Task: estimate the DFT (LDA) result for AuRbC<sub>2</sub> (No. 131) (remark: doubtful: it relaxed to a cell whose proportions differ from the given one's by over 8%).
Answer: volume 23.9 Å³/atom

Q: What does vdW-DF2 give for LuLiS<sub>2</sub> (No. 166)?
A: The lowest optical phonon at the zone centre (negative if imaginary) is 134.4 cm⁻¹.

Task: estimate the DFT-HSE06 result for InGeTe2 (R-3m) (+1.5% biaxial strain in the (0001) plane).
Answer: calculated band gap 0.00 eV

Task: estimate the DFT-r2SCAN result for HfCa<sub>6</sub>Se<sub>7</sub>S (No. 107).
Answer: energy of formation -2.19 eV/atom

Q: What does r²SCAN-L give for Co3GaAl2 (P4/mmm)?
A: The volume is 11.4 Å³/atom.

Q: What does DFT-PBEsol give for SnCu<sub>2</sub>Ca<sub>2</sub> (No. 65) (using the Y<sub>2</sub>Cu<sub>2</sub>Sn cell parameters)?
A: The calculated band gap is 0.00 eV.

Q: What does DFT-r2SCAN give for TiNbGe2Si2 (C2)?
A: The volume is 15.1 Å³/atom.

Q: What does vdW-DF2 give for Sn<sub>3</sub>ZrSSe<sub>7</sub> (No. 156)?
A: The volume is 29.1 Å³/atom.

Q: What does DFT-HSE06 give for Cu<sub>2</sub>Pd<sub>3</sub> (No. 166) (under 8 GPa)?
A: The volume is 13.3 Å³/atom.

Task: estimate the DFT-HSE06 result for CoGaAl2 (Cmcm).
Answer: energy of formation -0.19 eV/atom

Q: What does DFT-r2SCAN give for CdAuCsSe<sub>2</sub> (No. 67) (remark: without LO-TO splitting)?
A: The top optical phonon is 229 cm-1.

Q: What does DFT-PBEsol give for GaRuZr (No. 189)?
A: The elastic constant C33 is 243.2 GPa, the elastic constant C44 is 123.5 GPa, the Poisson's ratio (Hill average) is 0.280, the longitudinal speed of sound in a polycrystal is 5.877 km/s, the transverse speed of sound in a polycrystal is 3.251 km/s and the elastic Debye temperature is 426.8 K.